DFT (r2SCAN) gives CoGe (P6₃/mcm, hexagonal) (spin-restricted) a volume of 13 Å³ per atom. r2SCAN+rVV10 gives Cl₃Zr (C2/m, monoclinic) a bulk modulus B of 21 GPa. DFT (r2SCAN) gives AgCu₃I₄ (P4̄3m, cubic) a total magnetic moment per atom of 0.0 μB per atom. DFT (r2SCAN) gives Ag₂GeS₄Zn (Pc, monoclinic) a volumetric mass density of 4.65 g/cm3, a ΔE vs. competing phases of -14 meV atom⁻¹ and a cohesion energy of 3.35 eV atom⁻¹. As measured, Ag2GeS4Zn (tetragonal) has a density of 4.6799 g/cm³ (calculated from X-ray cell). DFT (r2SCAN) predicts that C₅O₄Zr₈(001) surface (Immm, orthorhombic) has a r2SCAN-calculated hydrogen adsorption energy ΔE_H of -0.13 eV. DFT (r2SCAN) gives MoNbPS₂ (Pnma, orthorhombic) a total magnetic moment per atom of 0.0 μB per atom. DFT (r2SCAN) predicts that Ga₃O₆Sc (R3̄, rhombohedral) has a computed smallest direct band-gap energy E_g,dir of 4.26 eV. r2SCAN+rVV10 predicts that interstitial Ag in MgCd2Te3 (Cc) (remark: may include the filling of a band) has an E_bind (single Ag interstitial) of -2.02 eV.